Computed values

BaCuBr3 [P21/c], (1 0 0) surface plane / r2SCAN+rVV10 / ionization potential: 5.40 eV
Ti7Ta8PtC16 [P-1] / r2SCAN / density: 10.51 g/cm³ / energy above competing phases: 148 meV/atom / cohesive energy: 7.71 eV/atom / states at Fermi level: 0.31 per eV per atom
CaSn(BO3)2 [R-3] / r2SCAN / calculated least direct gap: 5.09 eV
Ce2MgNi2 [P4/mbm] / r2SCAN+rVV10 / shear modulus: 28 GPa / Young's modulus: 75 GPa
rhombohedral perovskite LaAlO3, Ni_i / r2SCAN, against HSE06's band edges / defect's donor level, below the conduction-band bottom: 0.80 eV / defect's deepest level, from the nearer band edge: 2.55 eV
SrLa4Pt4 [I4/m], (1 1 0) surface plane / r2SCAN / work function: 2.65 eV
CaPd4Si2 [P42/mnm], (311) surface / r2SCAN / surface energy: 1.38 J/m2
Ge32PoSe31 [Pm-3m] / r2SCAN / formation energy: -0.12 eV/atom
MgScAlO4 [R3m] / r2SCAN+U, scaled to measurement / energy of Mn²⁺'s emission from r2SCAN+U: 1.84 eV
kyanite (Al2SiO5) [P-1] / r2SCAN, without spin-orbit coupling, over all directions / electron effective mass: 0.42 m_e
Ag2HgGeTe2S2 [C2], Cr on Ge's site / the study of a defect (r2SCAN+rVV10, against HSE06's band edges) / defect's formation energy in mid-gap, under the growth that favours it: 1.60 eV
KSnTe2 [I4/mcm] / r2SCAN+rVV10 / density: 5.02 g/cm³ / energy above competing phases: 35 meV/atom / cohesive energy: 3.01 eV/atom / states at Fermi level: 0.25 per eV per atom
Cs2LiVO4 [Cmc21] / r2SCAN / density: 4.25 g/cm³ / energy above competing phases: -28 meV/atom / cohesive energy: 4.81 eV/atom
MoSn2 [P6222] / r2SCAN / magnetic moment: 0.00 μB/atom
Ag3SnTe3 [R-3], (01-12) surface plane / r2SCAN+rVV10 / surface energy: 0.42 J/m2
YPtGe [Pnma] / r2SCAN / density: 10.19 g/cm³ / energy above competing phases: -82 meV/atom / cohesive energy: 5.79 eV/atom / states at Fermi level: 0.39 per eV per atom